DFT results

CaAu3Sn3 (P21/m) was studied in PBEsol (remark: without LO-TO splitting), where its ω_max(Γ) equals 175 cm⁻¹.

A (100) slab of Ag₄Al₃ (around 11 Å thick, {211} surface in the parent cubic setting, substitutional Hg on the outermost Ag sites) was studied in r2SCAN, where its E_vac − E_F equals 4.42 eV.

Within HSE06, a neutral vacancy on the copper sublattice in MgCu₂GeSe₄ (No. 121) (pure-element reservoirs, 32-atom supercell) (remark: doubtful: it includes the strain energy of another functional's geometry) is found to have an E_form of 1.34 eV.

Within r2SCAN, a neutral vacancy on the silicon sublattice (site 2 of 3) in Sr₃La₃Si₄ (No. 5) (pure-element reservoirs, 30-atom supercell) is found to have an E_form of 1.95 eV.

Ca substituting for Zr (8-fold site) in Zr3GeO8 (I-42m) (1 in 6) was studied in DD-r2SCANH (remark: doubtful: the run may have ended in a false, metastable or unconverged electronic or spin state), where its calculated widest band gap in the vicinity of the Fermi level equals 5.019 eV and its calculated E_LUMO − E_HOMO equals 0.000 eV.

Se substituting for As (site 1 of 3) in GaAl6As7 (R3) (1 in 28) was studied in r2SCAN (remark: doubtful), where its energy of substitution equals 0.59 eV.

Within HSE06, a (11-20) slab of GdPtP (thickness ~10 Å, La replacing the outermost Gd atoms) (remark: doubtful) is found to have an E_vac − E_F of 3.51 eV.

Sn substituting for Bi in NaBiZr2O6 (R3) (1 in 4) was studied in r2SCAN (remark: doubtful: the cell isn't fully relaxed), where its energy of substitution equals 0.44 eV.

Hf₂PtGe₂(010) (No. 12) (6.1 Å thick) was studied in PBEsol, where its density of states within about 0.2 eV of the Fermi energy equals 0.761 states/eV per atom.

A neutral vacancy on the selenium sublattice (6-fold site) in a sheet of Bi₂SSe₂ (calculated in a cell of 35 atoms) was studied in HSE06, where its calculated widest band gap in the vicinity of the Fermi level equals 0.931 eV and its calculated E_LUMO − E_HOMO equals 0.931 eV.

Within PBEsol, a neutral vacancy on the gallium sublattice (site 1 of 2) in ScInGaN₃ (No. 156) (calculated in a cell of 36 atoms) is found to have a net spin magnetic moment per cell of 3 μB and a maximum atom-resolved spin moment of 0.566 μB.

Within PBEsol, Sc₂MoMn (No. 99) is found to have a density of states within about 0.2 eV of the Fermi energy of 0.969 states/eV per atom, a Fermi-surface average of v_F of 2.340 10⁵ m/s, a G_H of 50.63 GPa, a VRH-averaged elastic modulus E of 130.0 GPa, a c11 of 243.6 GPa and a c12 of 39.65 GPa.

Sc₄HfPd₅(101) (No. 123) (12.8 Å thick) was studied in PBEsol, where its E_vac − E_F equals 3.80 eV.

An isolated sheet of HfNbS₂Te₂ (No. 10) (1-layer) was studied in rVV10, where its density of states within about 0.2 eV of the Fermi energy equals 0.633 states/eV per atom.

Co substituting for Fe in a sheet of Fe2NiTe2 (1 in 8) was studied in r2SCAN (remark: doubtful), where its energy of substitution equals 0.11 eV.

Within optPBE-vdW, an isolated sheet of HfVS₂Se₂ (remark: doubtful) is found to have an E_vac − E_F of 5.72 eV.

Within r2SCAN+SOC, Hf₄InC₂Sb(11-20) (No. 187) (6.7 Å thick) is found to have an E_vac − E_F of 3.68 eV.

SrBe₂P₂ (No. 139) was studied in r2SCAN, where its lattice parameter a equals 3.675 Å and its c-axis lattice parameter equals 12.47 Å.

Sr₂RuH₆ (No. 225) was studied in RPA@r2SCAN, where its ΔH_f equals -0.63 eV/atom.

An isolated sheet of CaSb₂O₄ (No. 12) (2 monolayers) was studied in EV93, where its IP equals 4.61 eV.

Boron incorporated on the carbon sublattice in Hf₂Nb₂CN₂ (No. 5) (1 out of 5) was studied in OFR2, where its density of states within about 0.4 eV of the Fermi energy equals 0.438 states/eV per atom.

MgIn₈(001) (No. 139) (9.8 Å thick) was studied in r2SCAN (remark: doubtful), where its density of states within about 0.2 eV of the Fermi energy equals 0.364 states/eV per atom.

VCr₃(001) (No. 63) (6.0 Å thick) was studied in optPBE-vdW, where its E_vac − E_F equals 4.97 eV.

Within r2SCAN, AmP(110) (No. 225) (6.0 Å thick) is found to have a net spin moment of 3.02 μB per atom.

A neutral vacancy on the magnesium sublattice (site 1 of 2) in Mg₂Cd₃ZnSe₆ (No. 8) (calculated in a cell of 36 atoms) was studied in r2SCAN (remark: doubtful: the moment doesn't fit the electron count, so bands are partly filled on this k-mesh), where its net spin magnetic moment per cell equals 1.485 μB and its maximum atom-resolved spin moment equals 0.222 μB.

Within MACE-MPA-0 (machine-learned potential), Au₂HgO₄ (No. 88) is found to have a ΔH_f of -0.30 eV/atom.

Manganese incorporated on the indium sublattice (site 1 of 2) in bixbyite In₂O₃ (No. 206) (1 out of 16) was studied in RS-DDH (remark: doubtful), where its calculated widest band gap in the vicinity of the Fermi level equals 2.298 eV. Measurements on undoped In2O3 (bixbyite, Ia-3) find a band gap of 2.9 eV.

TiWN₂(11-20) (No. 156) (7.6 Å thick) was studied in PBEsol, where its surface energy equals 1.45 J m-2.

Antimony incorporated on the phosphorus sublattice in Ga₂AlN₂P (No. 186) (1 out of 6) was studied in r2SCAN, where its density of states within about 0.4 eV of the Fermi energy equals 0.065 states/eV per atom.

Nitrogen incorporated on the oxygen sublattice in a sheet of CrOCl (12.5% N doping) was studied in HSE06, where its E_vac − E_CBM equals 6.18 eV.

Within PBEsol+DMFT, AlFe26 (Fm-3m) is found to have a largest long-lived d-shell local moment in the paramagnetic state of 1.673 μB and a maximum short-time (τ = 0) d-shell moment of 2.363 μB.

Within HSE06, LaAg₃Zn₂(10-10) (No. 194) (7.9 Å thick) (remark: doubtful: it includes the strain energy of another functional's geometry) is found to have a surface energy of 0.95 J m-2.